First-principles data

compound	space group	case	functional	remark	result
rutile titanium dioxide	-	titanium-site gallium, net charge -1 e	DFT (r2SCAN)	such values missed their lab check, which had only other elements	initial-state Ti 2p BE shift vs. the perfect crystal (avg. of 2 atoms, 3.0 Å from defect center) -0.03 eV; initial-state Ti 2p BE shift vs. the perfect crystal (avg. of 4 atoms, 3.5 Å from defect center) -0.09 eV
tetragonal strontium titanate	I4/mcm, tetragonal	hydrogen at an interstitial site neighboring a titanium vacancy, net charge -3 e	DFT (r2SCAN)	such values missed their lab check, which had only other elements	initial-state chemical shift of the titanium 2p binding energy, referenced to the perfect lattice, for the atom with the higher value of 2 distinct kinds lying 3.9 Å from the centre of the defect -0.58 eV; initial-state Ti 2p core-level binding energy shift relative to the pristine crystal for an atom 4.4 Å from the defect center -0.62 eV